{"formula": "Ba3Sc2F12", "sg": "P4/mbm", "xc": "r2SCAN meta-GGA", "lattice thermal conductivity in its best direction at 300 K by the Boltzmann equation in r2SCAN [W/(m K)]": 2.05}
{"formula": "aluminum monoxycarbide", "sg": "I-42d", "case": "temperature: 300, grain: 20", "xc": "r2SCAN+rVV10", "lattice thermal conductivity in its best direction at 300 K by the Boltzmann equation in r2SCAN [W/(m K)]": 51.00, "mean lattice thermal conductivity with one isotope of each element at 300 K by the Boltzmann equation in r2SCAN [W/(m K)]": 45.68, "share of the heat-carrying phonons' scattering that is by four-phonon collisions at 300 K by the Boltzmann equation in r2SCAN [%]": 5.5, "free path beyond which half of the heat is carried at 300 K by the Boltzmann equation in r2SCAN [nm]": 40.7, "lattice thermal conductivity along a at 300 K by the Boltzmann equation in r2SCAN [W/(m K)]": 42.93, "lattice thermal conductivity along b at 300 K by the Boltzmann equation in r2SCAN [W/(m K)]": 42.93}
{"formula": "BiTa3Se6", "sg": "P6_3/mcm", "case": "temperature: 300", "xc": "r2SCAN meta-GGA", "lattice thermal conductivity in its best direction at 300 K by the Boltzmann equation in r2SCAN [W/(m K)]": 4.75, "mean lattice thermal conductivity with one isotope of each element at 300 K by the Boltzmann equation in r2SCAN [W/(m K)]": 3.75, "share of the heat-carrying phonons' scattering that is by four-phonon collisions at 300 K by the Boltzmann equation in r2SCAN [%]": 7.0, "free path beyond which half of the heat is carried at 300 K by the Boltzmann equation in r2SCAN [nm]": 49.0, "lattice thermal conductivity along a at 300 K by the Boltzmann equation in r2SCAN [W/(m K)]": 4.75, "lattice thermal conductivity along b at 300 K by the Boltzmann equation in r2SCAN [W/(m K)]": 4.75}
{"formula": "BeAs2", "sg": "C2/c", "case": "temperature: 300", "xc": "r2SCAN meta-GGA", "lattice thermal conductivity in its best direction at 300 K by the Boltzmann equation in r2SCAN [W/(m K)]": 48.74, "mean lattice thermal conductivity with one isotope of each element at 300 K by the Boltzmann equation in r2SCAN [W/(m K)]": 44.92, "share of the heat-carrying phonons' scattering that is by four-phonon collisions at 300 K by the Boltzmann equation in r2SCAN [%]": 6.2, "free path beyond which half of the heat is carried at 300 K by the Boltzmann equation in r2SCAN [nm]": 421.1, "lattice thermal conductivity along a at 300 K by the Boltzmann equation in r2SCAN [W/(m K)]": 48.52, "lattice thermal conductivity along b at 300 K by the Boltzmann equation in r2SCAN [W/(m K)]": 46.39}
{"formula": "CuZn2GaS4", "sg": "I-42m", "case": "temperature: 300", "xc": "r2SCAN meta-GGA", "lattice thermal conductivity in its best direction at 300 K by the Boltzmann equation in r2SCAN [W/(m K)]": 16.61, "mean lattice thermal conductivity with one isotope of each element at 300 K by the Boltzmann equation in r2SCAN [W/(m K)]": 16.30, "share of the heat-carrying phonons' scattering that is by four-phonon collisions at 300 K by the Boltzmann equation in r2SCAN [%]": 14.7, "free path beyond which half of the heat is carried at 300 K by the Boltzmann equation in r2SCAN [nm]": 306.0, "lattice thermal conductivity along a at 300 K by the Boltzmann equation in r2SCAN [W/(m K)]": 15.79, "lattice thermal conductivity along b at 300 K by the Boltzmann equation in r2SCAN [W/(m K)]": 15.79}
{"formula": "InAlO3", "sg": "R3c", "xc": "r2SCAN meta-GGA", "lattice thermal conductivity in its best direction at 300 K by the Boltzmann equation in r2SCAN [W/(m K)]": 13.06}
{"formula": "Ag2InGaO4", "sg": "P-3m1", "xc": "r2SCAN meta-GGA", "lattice thermal conductivity in its best direction at 300 K by the Boltzmann equation in r2SCAN [W/(m K)]": 17.82, "share of the lattice thermal conductivity in r2SCAN at 300 K that is left in grains of 50 nm [%]": 50}
{"formula": "ZnGa3SnN5", "sg": "P2_1", "case": "temperature: 300", "xc": "r2SCAN meta-GGA", "lattice thermal conductivity in its best direction at 300 K by the Boltzmann equation in r2SCAN [W/(m K)]": 69.69, "mean lattice thermal conductivity with one isotope of each element at 300 K by the Boltzmann equation in r2SCAN [W/(m K)]": 69.41, "share of the heat-carrying phonons' scattering that is by four-phonon collisions at 300 K by the Boltzmann equation in r2SCAN [%]": 3.6, "free path beyond which half of the heat is carried at 300 K by the Boltzmann equation in r2SCAN [nm]": 491.2, "lattice thermal conductivity along a at 300 K by the Boltzmann equation in r2SCAN [W/(m K)]": 66.90, "lattice thermal conductivity along b at 300 K by the Boltzmann equation in r2SCAN [W/(m K)]": 69.69}
{"formula": "wurtzite aluminum nitride", "sg": "P6_3mc", "case": "temperature: 300, grain: 20", "xc": "r2SCAN meta-GGA", "lattice thermal conductivity in its best direction at 300 K by the Boltzmann equation in r2SCAN [W/(m K)]": 349.46, "mean lattice thermal conductivity with one isotope of each element at 300 K by the Boltzmann equation in r2SCAN [W/(m K)]": 337.22, "share of the heat-carrying phonons' scattering that is by four-phonon collisions at 300 K by the Boltzmann equation in r2SCAN [%]": 2.1, "free path beyond which half of the heat is carried at 300 K by the Boltzmann equation in r2SCAN [nm]": 272.4, "lattice thermal conductivity along a at 300 K by the Boltzmann equation in r2SCAN [W/(m K)]": 349.46, "lattice thermal conductivity along b at 300 K by the Boltzmann equation in r2SCAN [W/(m K)]": 349.46, "experiment": "thermal conductivity 2.5 W/(cm K), or 250 W/(m K) (single crystal, 300 K, grown by sublimation)"}
{"formula": "hafnium germanate", "sg": "I4_1/amd", "case": "temperature: 300", "xc": "r2SCAN meta-GGA", "lattice thermal conductivity in its best direction at 300 K by the Boltzmann equation in r2SCAN [W/(m K)]": 14.29, "mean lattice thermal conductivity with one isotope of each element at 300 K by the Boltzmann equation in r2SCAN [W/(m K)]": 13.04, "share of the heat-carrying phonons' scattering that is by four-phonon collisions at 300 K by the Boltzmann equation in r2SCAN [%]": 4.1, "free path beyond which half of the heat is carried at 300 K by the Boltzmann equation in r2SCAN [nm]": 49.6, "lattice thermal conductivity along a at 300 K by the Boltzmann equation in r2SCAN [W/(m K)]": 12.27, "lattice thermal conductivity along b at 300 K by the Boltzmann equation in r2SCAN [W/(m K)]": 12.27}
{"formula": "Ag2CdSiTe4", "sg": "Pc", "xc": "r2SCAN+rVV10", "lattice thermal conductivity in its best direction at 300 K by the Boltzmann equation in r2SCAN [W/(m K)]": 0.69}
{"formula": "Ag2CuAsS4", "sg": "C2", "xc": "r2SCAN meta-GGA", "lattice thermal conductivity in its best direction at 300 K by the Boltzmann equation in r2SCAN [W/(m K)]": 0.36}
{"formula": "RaBa2SrCe3ThAs8", "sg": "C2/m", "case": "temperature: 300", "xc": "r2SCAN+rVV10", "lattice thermal conductivity in its best direction at 300 K by the Boltzmann equation in r2SCAN [W/(m K)]": 4.83, "mean lattice thermal conductivity with one isotope of each element at 300 K by the Boltzmann equation in r2SCAN [W/(m K)]": 4.40, "share of the heat-carrying phonons' scattering that is by four-phonon collisions at 300 K by the Boltzmann equation in r2SCAN [%]": 6.3, "free path beyond which half of the heat is carried at 300 K by the Boltzmann equation in r2SCAN [nm]": 39.7, "lattice thermal conductivity along a at 300 K by the Boltzmann equation in r2SCAN [W/(m K)]": 4.37, "lattice thermal conductivity along b at 300 K by the Boltzmann equation in r2SCAN [W/(m K)]": 4.26}
{"formula": "YSi8O", "sg": "R-3m", "case": "temperature: 300", "xc": "r2SCAN meta-GGA", "lattice thermal conductivity in its best direction at 300 K by the Boltzmann equation in r2SCAN [W/(m K)]": 40.97, "mean lattice thermal conductivity with one isotope of each element at 300 K by the Boltzmann equation in r2SCAN [W/(m K)]": 33.43, "share of the heat-carrying phonons' scattering that is by four-phonon collisions at 300 K by the Boltzmann equation in r2SCAN [%]": 5.3, "free path beyond which half of the heat is carried at 300 K by the Boltzmann equation in r2SCAN [nm]": 68.7, "lattice thermal conductivity along a at 300 K by the Boltzmann equation in r2SCAN [W/(m K)]": 40.97, "lattice thermal conductivity along b at 300 K by the Boltzmann equation in r2SCAN [W/(m K)]": 40.97}
{"formula": "Mg2ZnF6", "sg": "P4_2/mnm", "case": "temperature: 300", "xc": "r2SCAN meta-GGA", "lattice thermal conductivity in its best direction at 300 K by the Boltzmann equation in r2SCAN [W/(m K)]": 10.61, "mean lattice thermal conductivity with one isotope of each element at 300 K by the Boltzmann equation in r2SCAN [W/(m K)]": 9.67, "share of the heat-carrying phonons' scattering that is by four-phonon collisions at 300 K by the Boltzmann equation in r2SCAN [%]": 8.0, "free path beyond which half of the heat is carried at 300 K by the Boltzmann equation in r2SCAN [nm]": 21.3, "lattice thermal conductivity along a at 300 K by the Boltzmann equation in r2SCAN [W/(m K)]": 8.97, "lattice thermal conductivity along b at 300 K by the Boltzmann equation in r2SCAN [W/(m K)]": 8.97}
{"formula": "K2Zn3SnP4", "sg": "Cm", "xc": "r2SCAN meta-GGA", "lattice thermal conductivity in its best direction at 300 K by the Boltzmann equation in r2SCAN [W/(m K)]": 3.10}